DFT (r2SCAN) gives MgPdSi in P4/nmm a volume of 17.1 Å³ per atom. the Wannier-Mott model (on r2SCAN's masses and permittivity) gives ordered Mg0.5Zn0.5S in I-42d, #122 a calculated binding energy of the exciton that the optical gap counts of 0.11 eV. hybrid DFT (HSE06) predicts that Ca2GaLi in Fm-3m, #225 has a density of 2.45 g/cm³. PET-MAD corrected by r2SCAN, by heating in classical dynamics gives Ba3Sc4O9 in R-3m (temperature: 1200) a temperature of its mean structure's first change of symmetry in dynamics under a potential corrected by DFT of 338 K.